| formula | symmetry | case | functional | remark | result | lab value |
|---|---|---|---|---|---|---|
| monoclinic Ca2 F8 Rh1(001) slab | No. 12 | film thickness 8.5 Å | DFT (r2SCAN) | - | EA 6.05 eV | - |
| rhombohedral C1 N3 Ti2 V2 | No. 166 | - | DFT (LDA) | - | average DOS within approximately ±0.2 eV of the Fermi level 0.558 states/eV per atom | - |
| Cs3SO4F | P-43m | neutral O vacancy, 36-atom cell | hybrid DFT (HSE06) | - | calculated largest energy gap near the Fermi level 4.880 eV; calculated occupied-unoccupied gap 4.880 eV | - |
| orthorhombic Ga1 Y9 Zn2 | No. 65 | - | DFT (r2SCAN) | - | incompressibility 47 GPa | - |
| trigonal Ge2 Sn1 Te3 | No. 156 | nanosheet, number of layers: 2 | r2SCAN+rVV10 | - | cleaving energy 0.92 J m-2 | - |
| rhombohedral ordered AlAs0.6Sb0.4 | No. 160 | Al(Sb)[0] (site 2 of 2), supercell size: 40 atoms | hybrid DFT (HSE06) | doubtful | calculated largest energy gap near the Fermi level 0.375 eV | - |
| trigonal Ag1 In9 Ni5 | No. 157 | - | hybrid DFT (HSE06) | - | average DOS within approximately ±0.4 eV of the Fermi level 0.241 states/eV per atom | - |
| stannite-type Cu2ZnGeTe4 | - | Ta(Cu), 1 in every 8 substituted | DFT (r2SCAN) | - | a-axis lattice constant 6.083 Å; c-axis lattice parameter 12.14 Å; average distance from the dopant site to its 4 nearest neighbors 2.649 Å; relative variation of the volume per atom 3.151 % | - |
| tetragonal Fe1 Zn2(001) slab | No. 141 | film thickness 10.9 Å | hybrid DFT (HSE06) | - | average DOS within approximately ±0.2 eV of the Fermi level 0.256 states/eV per atom; DOS spin polarization near EF 8.21 %; maximum local spin moment 2.987 Bohr magnetons | - |
| orthorhombic Ca1 Ir1 Mg2 | No. 63 | Pb(Mg), 1 in every 16 substituted | DFT (r2SCAN) | - | average DOS within approximately ±0.4 eV of the Fermi level 0.445 states/eV per atom | - |
| In4Ga3AlSb8 | Pm | Si substituting for Ga (site 1 of 3), 1 in 6 | BEEF-vdW | doubtful: it includes the strain energy of another functional's geometry | substitution energy E_sub 1.20 eV | - |
| monoclinic Cs1 Te2 Ti1 | No. 15 | - | DFT (r2SCAN) | - | a-axis lattice constant 8.326 Å; unit-cell parameter b 13.77 Å; c-axis lattice parameter 6.483 Å | - |
| monoclinic Ag1 F1 O1(010) slab | No. 12 | film thickness 4.8 Å | r2SCAN+D3(BJ) | - | ionization potential (IP) 5.72 eV | - |
| orthorhombic Ga4 Mg2 Zn3 | No. 69 | In(Ga), 1 in every 16 substituted | DFT (r2SCAN) | - | substitution energy E_sub 0.08 eV | - |
| orthorhombic Ag1 Y5 Zn2 | No. 69 | V(Y)[0] (15-fold site), supercell size: 32 atoms | DFT (r2SCAN) | - | avg. 1NN radial relaxation around the defect (+ outward, − inward) -0.029 Å; greatest distance moved by any host atom 0.468 Å | - |
| chalcopyrite AgInTe2 | - | P(Te), 1 in every 16 substituted | hybrid DFT (HSE06) | - | calculated largest energy gap near the Fermi level 0.929 eV; calculated occupied-unoccupied gap 0.000 eV | undoped AgInTe2 (chalcopyrite, I-42d): band gap 0.95 eV (thermal gap at 0 K) |
| RuBiO4 | P21/c | - | DFT-PBEsol | - | a-axis lattice constant 7.488 Å; unit-cell parameter b 5.392 Å; c-axis lattice parameter 7.444 Å; density 8.419 g cm⁻³; mean NN distance 1.985 Å; conventional unit-cell parameter β 100.9 ° | - |
| rhombohedral Ca1 Ga4 Ni1 Pd2(10-10) slab | No. 166 | film thickness 6.0 Å | DFT-PBEsol | - | surface formation energy 1.31 J m-2 | - |
| trigonal Ag5 Cu4 | No. 164 | N(i)[0], supercell size: 36 atoms | TM | - | average DOS within approximately ±0.4 eV of the Fermi level 0.287 states/eV per atom | - |
| monoclinic Cu2 Rh1 Se4 | No. 10 | - | hybrid DFT (HSE06) | - | average DOS within approximately ±0.4 eV of the Fermi level 0.313 states/eV per atom | - |
| orthorhombic Cd1 Cu2 Ge1 S2 Se2 | No. 42 | - | DFT (LDA) | - | mean atomic volume 20.5 Å³ per atom | - |
| monoclinic ordered PtGe0.5Si0.5 | No. 11 | N(i)[0], supercell size: 32 atoms | DFT-PBEsol | - | average DOS within approximately ±0.4 eV of the Fermi level 0.256 states/eV per atom | - |
| monoclinic ordered K0.5Rb0.5CdIrCl6 | No. 5 | - | DFT (r2SCAN) | doubtful | me* 4.23 mₑ | - |
| monoclinic Ag2 Cr2 S6 Si1(010) slab | No. 12 | film thickness 5.1 Å | DFT (r2SCAN) | not the ground state | maximum local spin moment 3.060 Bohr magnetons | - |